We ran PBE0-D3(BJ) on the gas-phase reaction SiH3Ph → SiH3 + Ph (remark: not checked against measurements) and found that its bond dissociation enthalpy at 298 K is 392.5 kJ/mol and its reaction entropy at 298 K and 1 bar is 169 J/(mol K).

When the gas-phase reaction PdCl2 → PdCl + Cl is calculated with CCSD(T)//PBE0-D3(BJ) (remark: not checked against measurements; spin-orbit coupling is treated only roughly; a large T1 diagnostic), the bond dissociation enthalpy at 298 K is 203.8 kJ/mol.

We ran ωB97M-V//PBE0-D3(BJ) on the gas-phase reaction BiMe2Et → BiMe2 + Et (remark: not checked against measurements) and found that its bond dissociation enthalpy at 298 K is 197.1 kJ/mol, its Gibbs energy of reaction at 298 K and 1 bar is 144 kJ/mol, its Gibbs energy of reaction at 500 K and 1 bar is 108 kJ/mol and its Gibbs energy of reaction at 700 K and 1 bar is 72 kJ/mol.

We ran ωB97M(2)//PBE0-D3(BJ) on the gas-phase reaction ScCl2(hmds) → ScCl2 + hmds (hmds: bis(trimethylsilyl)amido) (remark: not checked against measurements) and found that its bond dissociation enthalpy at 298 K is 500.5 kJ/mol.

When the gas-phase reaction NbBr3 → NbBr2 + Br is calculated with PBE0-D3(BJ) (remark: not checked against measurements), the bond dissociation enthalpy at 298 K is 354.6 kJ/mol and the reaction entropy at 298 K and 1 bar is 119 J/(mol K).

We ran CCSD(T)//PBE0-D3(BJ) on the gas-phase reaction TaCl4Br → TaCl3Br + Cl and found that its bond dissociation enthalpy at 298 K is 344.7 kJ/mol.

We ran PBE0-D3(BJ) on the gas-phase reaction Fe(thd)2 → Fe(thd) + thd (thd: 2,2,6,6-tetramethyl-3,5-heptanedionato) (remark: not checked against measurements; a ground state's spin is unsure) and found that its bond dissociation enthalpy at 298 K is 474.6 kJ/mol and its reaction entropy at 298 K and 1 bar is 232 J/(mol K).

We ran ωB97M-V//PBE0-D3(BJ) on the gas-phase reaction TeH(SiH3) → TeH + SiH3 (remark: spin-orbit coupling is treated only roughly) and found that its bond dissociation enthalpy at 298 K is 258.0 kJ/mol, its Gibbs energy of reaction at 298 K and 1 bar is 219 kJ/mol, its Gibbs energy of reaction at 500 K and 1 bar is 192 kJ/mol and its Gibbs energy of reaction at 700 K and 1 bar is 166 kJ/mol.